DFT-HSE06 predicts that Sr on Hf's site next to Ti on Hf's site in HfO2 (Pca21) (remark: the host may rearrange around Sr_Hf–Ti_Hf(+2); the host may rearrange around Sr_Hf(+2); the host may rearrange around Ti_Hf(+2)) has a binding energy (positive if they attract) (Fermi level at the host's own trapped hole's level) of 0.29 eV.